MgNbGa2 (space group P4/mmm), magnesium-site aluminum, sublattice concentration 1/8; r2SCAN meta-GGA; substitution energy -0.08 eV
PdNiCu (space group I4mm); MACE-MPA-0 (machine-learned potential); volume 12.9 Å³ per atom
Ga3PAs2 (space group C2/m); r2SCAN meta-GGA (remark: doubtful: the k-mesh, or the interpolation on it, may be too coarse); lattice constant a 6.448 Å
La2Pt4Zn3Al (space group P-4m2); r2SCAN+SOC; density of states within about 0.4 eV of the Fermi level 0.543 states/eV per atom
ScZr6N8 (space group Fm-3m), neutral nitrogen monovacancy (5-fold site), supercell size: 30 atoms; HSE06 hybrid DFT; density of states within about 0.4 eV of the Fermi level 0.154 states/eV per atom
In3BiTe4 (space group I4/mmm); PET-MAD-S 1.6 (machine-learned potential) (remark: without LO-TO splitting); top optical phonon 99 cm⁻¹
Cs2NaAs (space group P63/mmc); MACE-MPA-0 (machine-learned potential) (remark: doubtful: it relaxed to a cell whose proportions differ from the given one's by over 8%); elastic constant C44 4.91 GPa; highest zone-centre vibration of the computed cell 146.9 cm⁻¹; Poisson's ratio (Hill average) 0.235; longitudinal speed of sound in a polycrystal 2.197 km/s; transverse speed of sound in a polycrystal 1.292 km/s; elastic Debye temperature 120.3 K
LaY4Ag (space group P4/mmm); r2SCAN meta-GGA; lattice constant a 3.635 Å; lattice constant c 14.05 Å